Within ωB97M-V with measured sublimation enthalpies, deposition of solid W from gaseous W(CO)6 and H2 by W(CO)6 + 12 H2 → W + 3 C2H4 + 6 H2O, with all other species gaseous (remark: this method missed its lab check) is found to have a reaction enthalpy at 298 K of -4.59 eV. La on Hf's site next to a vacancy of O in HfSiO4 (I41/amd) (in its lowest form at each charge) was studied in HSE06 hybrid DFT (remark: not checked against measurements), where its transition level above valence band (+1/-1) equals 3.70 eV, its pressure coefficient of the transition level's height above the valence band (+1/-1) equals -5 meV/GPa and its pressure coefficient of the transition level's depth below the conduction band (+1/-1) equals 30 meV/GPa.